compound; symmetry; case; functional; remark; trap level Et − Ev (1+/1-) [eV]; trap depth Ec − Et (1+/1-) [eV]
CaSrSe2; P4/nmm; Li_Sr; DD-RSH-CAM; further charges may be stable; 0.46; 3.17